First-principles data

| formula | space group | system | method | remark | result |
|---|---|---|---|---|---|
| bare anatase TiO2(101) | - | F atom (in F3Si; bonded to Si, and to Ti of the surface) of reacted SiF4 (split into F3Si (on O and Ti) and F (on Ti)), coverage 0.86 per nm² | r2SCAN+rVV10 | other products may be lower | internuclear distance of the fluorine-silicon bond 1.60 Å; F–Ti(surf) bond length 2.46 Å; height along the surface normal, measured from the adsorbate-free slab's topmost heavy atom 1.2 Å |
| clean (001)-oriented C54 TiSi₂ surface | - | F atom (bonded to Si) of intact adsorbed SiF2, coverage 0.64 per nm² | r2SCAN+rVV10 | the thin slab distorts; the surface is metastable, as it has a lower form; a bond of the surface opens | internuclear distance of the fluorine-silicon bond 1.60 Å; height along the surface normal, measured from the adsorbate-free slab's topmost heavy atom 3.3 Å |
| 4H-SiC | P6₃mc | F–Si defect pair (F_{C}–Si_{C}), 4H polytype, charge 0, C1 symmetry | RPBE at r2SCAN's lattice | - | F-Si bond distance at the defect site 1.700 Å |